Crystal & Space group & System & Theory & Result \\
\hline
CsCl-type CuSc & - & - & r2SCAN+rVV10 & ⟨γ⟩_Wulff 1.648 J m-2; surface area fraction of the dominant form on the equilibrium crystal shape 57 %; flatness of the equilibrium crystal habit 1; elongation of the Wulff polyhedron 1; sphericity of the Wulff shape 0.96; energy of formation for a particle 5 nanometres in size -0.047 eV/atom \\
Al3CoZr2 & R-3m, No. 166 & (21-31) surface & r2SCAN & workfunction 3.87 eV \\
Sn3AgCs & I4mm, No. 107 & - & r2SCAN & density ρ 6.43 g/cm³; energy above the lowest-energy combination of other phases 73 meV atom⁻¹; cohesive energy Ec 2.81 eV/atom; DOS at EF 0.46 per eV per atom \\
RbAlO2 & I-42d & - & DD-r2SCANH with spin-orbit coupling & offset of the lowest direct gap above the band gap computed with DD-r²SCANH 0.00 eV \\